First-principles data

formula & space group & method & remark & excess enthalpy over a mechanical mixture of R$\bar{3}$m CaCN$_2$ and R$\bar{3}$m BaCN$_2$ [meV atom⁻¹] \\
\hline
Ca$_2$BaC$_3$N$_6$ & C2/m & WC & doubtful: it includes the strain energy of another functional's geometry & 11.75 \\